DFT results

| Crystal | Symmetry | Method | Calculated excess of the least direct gap over the band gap, by the optimally tuned hybrid [eV] |
|---|---|---|---|
| BaBi₂F₈ | C2/m | an optimally tuned hybrid (PBE-based, with a spin-orbit correction) | 0.02 |
| Mg3CdSe4 | P-43m | an optimally tuned hybrid (PBE-based, with a spin-orbit correction) | 0.00 |
| Ag₂CdSnSeS₃ | Cm | an optimally tuned hybrid (PBE-based, with a spin-orbit correction) | 0.00 |
| α-trizinc divanadate | - | an optimally tuned hybrid (PBE-based, with a spin-orbit correction) | 0.08 |
| Sr2Zn2As3 | C2/m | an optimally tuned hybrid (PBE-based, with a spin-orbit correction) | 0.05 |
| CaZrV₂O₈ | I-4m2 | an optimally tuned hybrid (PBE-based, with a spin-orbit correction) | 0.00 |
| AsSe₂ | C2 | an optimally tuned hybrid (PBE-based, with a spin-orbit correction) | 0.16 |
| CuCd₃AlTe₅ | C222₁ | an optimally tuned hybrid (PBE-based, with a spin-orbit correction) | 0.00 |
| vacancy-ordered double perovskite cesium hexabromostannate(IV) | Fm-3m | an optimally tuned hybrid (PBE-based, with a spin-orbit correction) | 0.00 |
| Rb₂AgAsS₄ | P-1 | an optimally tuned hybrid (PBE-based, with a spin-orbit correction) | 0.05 |
| Cu2HfSe3 | C2/m | an optimally tuned hybrid (PBE-based, with a spin-orbit correction) | 0.26 |
| lanthanum copper oxyselenide | P4/nmm | an optimally tuned hybrid (PBE-based, with a spin-orbit correction) | 0.00 |
| Ag₂BeSiSe₄ | I-4 | an optimally tuned hybrid (PBE-based, with a spin-orbit correction) | 0.01 |
| Rb2Sn2Te3 | C2/c | an optimally tuned hybrid (PBE-based, with a spin-orbit correction) | 0.00 |
| CuCdAlTe₃ | Cm | an optimally tuned hybrid (PBE-based, with a spin-orbit correction) | 0.00 |
| Cu₂Ga₂Te₃S | C2 | an optimally tuned hybrid (PBE-based, with a spin-orbit correction) | 0.00 |